Computed values

Ru(0001)-p(2×2)-O (θ = 1/4, hcp sites), Ru atom (in C6H8Ru; bonded to 4 C, and to O and 3 Ru of the surface) of reacted (benzene)(1,3-cyclohexadiene)ruthenium (split into C6H8Ru (on O and Ru) and C6H6 (with no bond to the surface)), coverage 0.99 per nm² | RPBE ΔSCF on r²SCAN+rVV10 geometries (remark: not checked against measurements; other products may be lower; less sure for a transition metal in a compound) | core-level Ru 3d5/2 binding-energy shift (relative to Ru bonded to 10 C in gaseous Ru(C6H6)(chd), after adding the adsorbate-free surface's work function): -0.62 eV
non-crystalline SiO2 carrying 4.1 OH per nm² of surface, Ru atom (bonded to 2 O of the surface) of the adsorbed product of the step O-H* + O-Ru(C5H5)* → (O)2Ru* + CpH (earlier: RuCp2 binds at O-H and loses Cp as CpH), coverage 0.69 per nm² | HSE06 ΔSCF on r²SCAN+rVV10 geometries (remark: not checked against measurements; one small patch, and a learned potential made the glass; the surface is metastable, as it has a lower form; the product may have lower forms; less sure, as electrons probably drifted into a level that the hole pulls down; about the mean of a spin-split line; functionals disagree widely; less sure for a transition metal in a compound) | core-level Ru 3d5/2 binding-energy shift (relative to Ru bonded to 10 C in gaseous RuCp2): 3.92 eV